Computed values

When CsBa2Ga2F11 (I4/mmm, #139) is calculated with HSE06, the computed band gap is 8.61 eV.
When anti-Ruddlesden-Popper Ba4Bi2O is calculated with HSE06, the computed band gap is 1.05 eV.
When ordered Ga0.5Al0.5Sb (P-4m2, #115) is calculated with HSE06, the computed band gap is 1.10 eV.
When Tb3CuSnS7 (P63, #173) is calculated with HSE06 (remark: 4f levels left out), the computed band gap is 2.56 eV.
When Mg4ZnO5 (C2/m) is calculated with HSE06, the computed band gap is 5.41 eV.
We ran HSE06 on YTiSbO6 (P312, #149) and found that its computed band gap is 4.64 eV.
We ran HSE06 on Ba4P2O (I4/mmm, #139) and found that its computed band gap is 1.28 eV.
When BaAg2As2 (I4/mmm, #139) is calculated with HSE06 with spin-orbit coupling, the computed band gap is 0.00 eV.
When zinc-blende CoO is calculated with HSE06, the computed band gap is 2.37 eV.
We ran r²SCAN on Mg6Al7 (R-3m) and found that its computed band gap is 0.00 eV.
We ran HSE06 on Mg3PN (Pm-3m, #221) and found that its computed band gap is 2.50 eV.
We ran an optimally tuned hybrid with spin-orbit coupling on CdAsP (I212121, #24) and found that its computed band gap is 1.19 eV.
We ran HSE06 on K2MnSn3O8 (R3m, #160) and found that its computed band gap is 2.22 eV.
When BaMg2Sb2 (P-3m1) is calculated with HSE06, the computed band gap is 1.37 eV.
When YSb3Te6 (R3m) is calculated with GW (G₀W₀@HSE06), the computed band gap is 0.94 eV.
We ran HSE06 on Cu2GaS3 (Cc, #9) and found that its computed band gap is 0.00 eV.
We ran HSE06 on BaCuSb (P63/mmc, #194) (remark: without spin-orbit coupling) and found that its computed band gap is 0.17 eV.
We ran HSE06 on LiSbS (P4/nmm, #129) and found that its computed band gap is 0.00 eV.
When tetragonal Sr8Fe8O23 is calculated with HSE06, the computed band gap is 0.00 eV.
We ran HSE06 on NbV2O6 (P1, #1) and found that its computed band gap is 0.00 eV.
When LiIrF5 (C2/c) is calculated with r²SCAN, the computed band gap is 0.70 eV.
When Ca2Pd2Ge (Fdd2, #43) is calculated with r²SCAN, the computed band gap is 0.00 eV.
When ZnSnF6 (R-3, #148) is calculated with HSE06, the computed band gap is 6.36 eV.
We ran HSE06 on KLiBaZnF6 (F-43m, #216) and found that its computed band gap is 8.29 eV.